First-principles data

[r2SCAN+U] Fe3F8·2H2O (P-1): vibrational free energy (50 K) = 115 meV/atom, vibrational free energy (100 K) = 114 meV/atom, vibrational free energy (200 K) = 104 meV/atom, vibrational free energy (298 K) = 87 meV/atom, vibrational free energy (600 K) = 1 meV/atom, vibrational free energy (1000 K) = -163 meV/atom